DFT results

formula & symmetry & case & method & remark & result & experiment \\
\hline
rutile tin dioxide & - & - & AM05 & - & bulk modulus 186 GPa & bulk modulus = 212.3 GPa (adiabatic) \\
InGaAlSb$_{3}$ & Cm & Cm ordering, 57% unlike pairs & LAK & doubtful: it includes the strain energy of another functional's geometry & relative energy taking the Cm atomic ordering with 71% unlike-species pairs as zero 6.197 meV atom⁻¹ & - \\